Calculated properties

Q: What does DFT-PBE give for bismuth orthovanadate (space group No. 63)?
A: The density is 7.02 g/cm³, the energy above competing phases is 187 meV/atom and the cohesive energy is 5.19 eV/atom.
In the lab, BiVO4 (pucherite, Pbcn) shows a density of 6.69 g/cm³.

Q: What does DFT-HSE06 give for Na₃Lu₄AgO₈ (space group No. 166)?
A: The density is 7.78 g/cm³ and the energy above competing phases is 35 meV/atom.

Task: estimate the r2SCAN+U result for Na2CoF4 (space group Pbam).
Answer: density 3.57 g/cm³ and energy above competing phases -5 meV/atom

Q: What does DFT-r2SCAN give for GdCu₃S₃ (space group No. 148)?
A: The density is 5.95 g/cm³, the energy above competing phases is 2 meV/atom and the cohesive energy is 4.51 eV/atom.
Measurements on GdCu3S3 (monoclinic) find a density of 5.8 g/cm³ (X-ray).